Computed values

LDA gives ZrO$_2$:(Sc,Mo) in the polar Pca2₁ phase, on 6.25% and 3.12% of cation sites respectively (fully relaxed, one Zr$_{29}$Sc$_2$MoO$_{64}$ SQS, uniform switching through the tetragonal P4_2/nmc structure) (remark: the same calculation in r2SCAN+rVV10 missed its lab check; real films switch at far lower fields) a forward intrinsic coercive field (maximum-slope estimate from the switching path) of 9.6 MV/cm and an intrinsic E$_c$ from the steepest slope of the path (backward) of 10.2 MV/cm.